* ZrTaC2 (110) surface [P4/mmm, #123], slab thickness = 6.9 Å: PBE mean nearest-neighbour distance 2.235 Å, slab thickness d between the centres of the outermost atoms 4.670 Å, shortest nearest-neighbor distance 2.100 Å
* TaNbN2 [Imm2], (100) surface, 5.9 Å film: PBEsol mean nearest-neighbour distance 2.099 Å, slab thickness d between the centres of the outermost atoms 4.223 Å, shortest nearest-neighbor distance 2.037 Å
* BiSbSTe2, sheet: r2SCAN mean nearest-neighbour distance 2.898 Å, thickness between the outermost atoms 6.978 Å, unit cell dimension a 4.216 Å, length of lattice vector b 7.356 Å, average distance between S and its 6 nearest neighbours 2.993 Å
* InCu3O2 (0001) surface [R-3m, #166], slab thickness = 9.8 Å: PBE mean nearest-neighbour distance 1.953 Å, slab thickness d between the centres of the outermost atoms 7.893 Å, shortest nearest-neighbor distance 1.846 Å
* HfZrAs4 (100) surface [Pmn21, #31], slab thickness = 3.6 Å: LDA mean nearest-neighbour distance 2.538 Å, slab thickness d between the centres of the outermost atoms 2.458 Å, shortest nearest-neighbor distance 2.469 Å
* Cd3SSeTe (100) surface [Imm2, #44], slab thickness = 8.9 Å: PBE mean nearest-neighbour distance 2.612 Å, slab thickness d between the centres of the outermost atoms 7.124 Å, shortest nearest-neighbor distance 2.516 Å
* HfZrO4 [P21], (100) surface, 15.1 Å film: PBEsol mean nearest-neighbour distance 2.059 Å, slab thickness d between the centres of the outermost atoms 14.28 Å, shortest nearest-neighbor distance 1.957 Å
* SnSiO4 (100) surface [P-421m, #113], slab thickness = 9.1 Å: PBE mean nearest-neighbour distance 1.767 Å, slab thickness d between the centres of the outermost atoms 8.827 Å, shortest nearest-neighbor distance 1.643 Å
* ReSTe [P63mc, #186], sheet, 4-layer: PBE+D3(BJ) mean nearest-neighbour distance 2.502 Å, thickness between the outermost atoms 23.31 Å, average spacing between neighboring layers 6.591 Å
* TaNbWS6 [Cm, #8], sheet, 2-layer: PBE+D3(BJ) mean nearest-neighbour distance 2.437 Å, thickness between the outermost atoms 9.123 Å, average spacing between neighboring layers 5.951 Å
* LaIn3 (111) surface [Pm-3m, #221], slab thickness = 5.4 Å: PBEsol mean nearest-neighbour distance 3.038 Å, slab thickness d between the centres of the outermost atoms 2.750 Å, shortest nearest-neighbor distance 2.991 Å
* ZrTiC2 (110) surface [P4/mmm, #123], slab thickness = 6.8 Å: PBE mean nearest-neighbour distance 2.203 Å, slab thickness d between the centres of the outermost atoms 4.592 Å, shortest nearest-neighbor distance 2.102 Å
* B2 SiCo (110) surface, slab thickness = 9.8 Å: PBE mean nearest-neighbour distance 2.350 Å, slab thickness d between the centres of the outermost atoms 8.063 Å, shortest nearest-neighbor distance 2.291 Å
* trirutile magnesium tantalate (001) surface, slab thickness = 4.6 Å: PBEsol mean nearest-neighbour distance 1.870 Å, slab thickness d between the centres of the outermost atoms 4.128 Å, shortest nearest-neighbor distance 1.815 Å
* CuSnS2 [P4mm, #99], sheet, 1 monolayer: rev-vdW-DF2 mean nearest-neighbour distance 2.410 Å, thickness between the outermost atoms 1.875 Å, unit cell dimension a 4.550 Å
* NiCoO2 (11-20) surface [R-3m, #166], slab thickness = 8.3 Å: PBEsol mean nearest-neighbour distance 1.805 Å, slab thickness d between the centres of the outermost atoms 6.842 Å, shortest nearest-neighbor distance 1.771 Å